Simulation summary

When a vacuum-separated Hf₀.₅Zr₀.₅O₂ (011) slab containing 8 cation planes and constructed from the non-centrosymmetric orthorhombic structure (space group Pca2_1) (polar axis along c, alternating Hf and Zr planes, 3 H₂O adsorbed on each surface and 1 H⁺ transferred from the positive to the negative surface per 37 Å² cell) is calculated with one-shot HSE06 on r2SCAN+rVV10 orbitals and geometries (remark: not checked against measurements), the surface formation energy (mean of both faces, relative to the crystal and free H2O at 0 K) is -0.07 J/m2 and the ΔE vs. bulk m-phase (P21/c) and free H₂O at 0 K is 44.5 meV per cation.